DFT results

Crystal  Symmetry  System  Method  Remark  Result
MnTeMoO6  -  neutral molybdenum vacancy (V_{Mo}) in a sheet, 36-atom cell  DFT-HSE06  -  thickness between the outermost atoms 8.268 angstrom
GeSbTe3  -  sulfur atom occupying a tellurium lattice site (S_{Te}) (next to 1 Ge and 2 Sb) in a sheet, 4.17% S  DFT-r2SCAN  -  thickness between the outermost atoms 7.335 angstrom; average bond length at the dopant site (3 nearest neighbors) 2.614 angstrom; areal strain based on area per atom -0.662 %
LuH2Br  -  neutral bromine vacancy (V_{Br}) in a sheet, 32-atom cell  DFT-r2SCAN  -  thickness between the outermost atoms 6.943 angstrom; average outward breathing displacement of the defect's nearest neighbours -0.028 angstrom; max. displacement of host atoms 0.089 angstrom
hexagonal LaHBr2  P6_3/mmc  free-standing 2D crystal, 2 layers  HSE06+D3  -  thickness between the outermost atoms 11.05 angstrom; average interlayer spacing 7.167 angstrom
Ag2HfCl6  -  neutral Hf vacancy in a sheet, 36-atom cell  DFT-r2SCAN  -  thickness between the outermost atoms 3.299 angstrom; average outward breathing displacement of the defect's nearest neighbours 0.239 angstrom; max. displacement of host atoms 0.412 angstrom
orthorhombic HBiSe2O6  Cmc2_1  free-standing 2D crystal, 3 layers  rVV10  -  thickness between the outermost atoms 23.41 angstrom; average interlayer spacing 8.779 angstrom
Ga6Te4SeS  -  neutral tellurium vacancy (V_{Te}) (site 4 of 4) in a sheet, 60-atom cell  DFT-HSE06  -  thickness between the outermost atoms 5.742 angstrom; average outward breathing displacement of the defect's nearest neighbours -0.256 angstrom; max. displacement of host atoms 0.639 angstrom
Sb2STe2  -  neutral sulfur vacancy (V_{S}) (3-fold site) in a sheet, 40-atom cell  DFT-HSE06  -  thickness between the outermost atoms 7.717 angstrom; average outward breathing displacement of the defect's nearest neighbours -0.235 angstrom
ZrSHBr  -  neutral Zr vacancy in a sheet, 48-atom cell  DFT-r2SCAN  -  thickness between the outermost atoms 3.850 angstrom; average outward breathing displacement of the defect's nearest neighbours -1.608 angstrom; max. displacement of host atoms 2.407 angstrom
InGeS3  -  neutral germanium antisite on the sulfur site (Ge_{S}) (site 3 of 3) in a sheet, 30-atom cell  DFT-r2SCAN  -  thickness between the outermost atoms 8.765 angstrom; max. displacement of host atoms 0.614 angstrom
PH4I  P4/nmm  sheet, 1 layer  HSE06+D3  doubtful: two programs disagree under rVV10  thickness between the outermost atoms 3.174 angstrom
PdGeSe4  -  neutral germanium vacancy (V_{Ge}) in a sheet, 36-atom cell  DFT-r2SCAN  -  thickness between the outermost atoms 3.149 angstrom; average outward breathing displacement of the defect's nearest neighbours -0.329 angstrom; max. displacement of host atoms 1.214 angstrom
AgP2VS6  -  neutral sulfur vacancy (Vac_{S}) (site 1 of 3) in a sheet, 20-atom cell  DFT-PBEsol  not the ground state  thickness between the outermost atoms 4.102 angstrom; max. displacement of host atoms 0.642 angstrom
ReSeTe  -  neutral selenium vacancy (V_{Se}) (site 1 of 2) in a sheet, 36-atom cell  DFT-HSE06  -  thickness between the outermost atoms 3.883 angstrom; average outward breathing displacement of the defect's nearest neighbours 0.000 angstrom; max. displacement of host atoms 0.200 angstrom
NiTa2S6  -  neutral tantalum vacancy (V_{Ta}) in a sheet, 27-atom cell  DFT-r2SCAN  -  thickness between the outermost atoms 3.719 angstrom; average outward breathing displacement of the defect's nearest neighbours 0.054 angstrom; max. displacement of host atoms 1.596 angstrom
ordered Sn0.5Ge0.5Se  -  neutral germanium vacancy (V_{Ge}) (site 1 of 2) in a sheet, 32-atom cell  DFT-PBEsol  -  thickness between the outermost atoms 3.132 angstrom; average outward breathing displacement of the defect's nearest neighbours 0.137 angstrom; max. displacement of host atoms 0.320 angstrom
ordered Sn0.75Ge0.25SSe  -  neutral sulfur antisite on the selenium site (S_{Se}) (site 3 of 4) in a sheet, 36-atom cell  DFT-HSE06  -  thickness between the outermost atoms 3.316 angstrom; average outward breathing displacement of the defect's nearest neighbours -0.004 angstrom; max. displacement of host atoms 0.029 angstrom
NaTaOCl4  -  neutral Na vacancy in a sheet, 28-atom cell  DFT-r2SCAN  -  thickness between the outermost atoms 3.428 angstrom; average outward breathing displacement of the defect's nearest neighbours 0.049 angstrom; max. displacement of host atoms 0.319 angstrom
rhombohedral VSe2H  R3m  free-standing 2D crystal, 3 layers  r2SCAN+D3(BJ)  -  thickness between the outermost atoms 16.51 angstrom; average interlayer spacing 6.577 angstrom
SnZnSSe  -  bromine atom occupying a selenium lattice site (Br_{Se}) in a sheet, 25% Br  DFT-r2SCAN  -  thickness between the outermost atoms 5.186 angstrom; average bond length at the dopant site (3 nearest neighbors) 2.998 angstrom; areal strain based on area per atom -0.106 %
lutetium oxybromide  -  tellurium atom occupying a bromine lattice site (Te_{Br}) in a sheet, 25% Te  DFT-r2SCAN  -  thickness between the outermost atoms 7.051 angstrom; average bond length at the dopant site (3 nearest neighbors) 3.187 angstrom; areal strain based on area per atom -1.243 %
ordered MoSSe0.5Te0.5  -  arsenic atom occupying a sulfur lattice site (As_{S}) (site 2 of 2) in a sheet, 25% As  DFT-r2SCAN  -  thickness between the outermost atoms 3.624 angstrom; average bond length at the dopant site (3 nearest neighbors) 2.501 angstrom; areal strain based on area per atom 3.163 %
ordered PtS1.5Se0.5  -  neutral sulfur vacancy (V_{S}) (site 1 of 3) in a sheet, 36-atom cell  DFT-HSE06  -  thickness between the outermost atoms 2.787 angstrom; average outward breathing displacement of the defect's nearest neighbours -0.024 angstrom; max. displacement of host atoms 0.096 angstrom
ordered Sb2Se0.5Te2.5  -  neutral tellurium vacancy (V_{Te}) (site 2 of 3) in a sheet, 20-atom cell  DFT-PBEsol  -  thickness between the outermost atoms 7.303 angstrom; average outward breathing displacement of the defect's nearest neighbours -0.071 angstrom; max. displacement of host atoms 0.213 angstrom